1. α-cristobalite SiO2(101) with 4.9 single silanols per nm², band of the Hf-O stretch of O bonded to B and Hf (one mode per cell) at the reacting site after the step B-O-H* + HfCl4 → B-O-HfCl3* + HCl (earlier: BCl3 binds at O-H and loses Cl as HCl, then H2O replaces the grafted group's Cl with OH, releasing HCl (twice)), 1.6 nm² cell: PBEsol (remark: not checked against measurements; the product may have lower forms; less sure, as it couples to atoms that were held) IR intensity per cell with the field normal to the surface 82 km/mol